compound	symmetry	case	functional	remark	result
BuPO3H2 adsorbed on W(110), with half a layer of O in threefold hollows (2×1)	-	coverage 0.59 per nm², intact	vdW-DF2	not checked against measurements	binding energy to the surface (negative if bound) -1.52 eV
amorphous phase of In-Ga-Zn-O with 4:2:3 cation stoichiometry	-	In atom (bonded to 5 O; 3.10 Å from the defect) at interstitial H (charge +1; as a hydroxyl; nearest metals Zn at 2.5 Å, In at 2.6 Å, In at 2.9 Å, In at 3.1 Å and Ga at 3.2 Å)	r2SCAN	such values missed their lab check, which had only other elements; a learned potential made the glass	C_Q (e²qQ/h) of ¹¹⁵In -329 MHz; ηQ 0.22
Al3Sc	Pm-3m	free-standing 0.71 nm thick (111) film, 3 atomic layers, with 3.5 F atoms/nm² adsorbed in an ordered layer on the top face	PBEsol on rescaled r²SCAN geometries	-	density of states at the Fermi energy per conductor atom 0.426 states/(eV atom)
wurtzite ZnO with 16.7% Mg on the cation sublattice	-	(0001) film, biaxial strain ε = 0%, one Zn₄₀Mg₈O₄₈ quasirandom cell, no domain walls	r²SCAN+rVV10	not checked against measurements	elastic constant C11 209 GPa; elastic constant C12 129 GPa; elastic constant C13 114 GPa; elastic constant C33 211 GPa; elastic constant C44 39 GPa
isolated neutral Rb–I diatomic system	-	lowest-lying state found, measured from the free-atom dissociation limit	scalar-relativistic Hartree-Fock	not checked against measurements	interaction energy at a separation of 0.7 Å 1002.3 eV; interaction energy at a separation of 0.8 Å 612.2 eV; interaction energy at a separation of 0.9 Å 390.2 eV; interaction energy at a separation of 1 Å 260.9 eV; interaction energy at a separation of 1.1 Å 180.7 eV; interaction energy at a separation of 1.2 Å 127.5 eV
bixbyite In₂O₃ exposing an adsorbate-free (111) plane	-	O atom (in ClMoO2; bonded to Mo, and to In of the surface; one of 2 alike) of the adsorbed product of the step MoO2Cl2 → MoO2Cl* + Cl*, 0.56 nm⁻² coverage	PBEsol ΔSCF on r²SCAN+rVV10 geometries	not checked against measurements; the product may have lower forms	ΔEB(O 1s) relative to Mo-bonded O in MoO₂Cl₂ gas -1.94 eV
reactant complex of the gas-phase reaction Al(CH3CH(CH3)O)(CH3)2 + Si(O)(OSiH3)2 → Al(OSi(OSiH3)2(OCH(CH3)2))(CH3)2	-	singlet; second reactant: a molecular model of a silanone, which is an Si=O; surface modeled: silica	r²SCAN-D4//ωB97X-D3(BJ)	not checked against measurements	H_rel (298 K, separated reactants as zero) -236.0 kJ/mol
isolated neutral Y–Sn diatomic system	-	interaction energy as a fraction of the bare internuclear repulsion, lowest state identified	scalar-relativistic r²SCAN	not checked against measurements	screening function at an interatomic distance of 2.2 Å 2.01e-05; screening function at an interatomic distance of 2.4 Å -9.11e-05; screening function at an interatomic distance of 2.6 Å -0.000169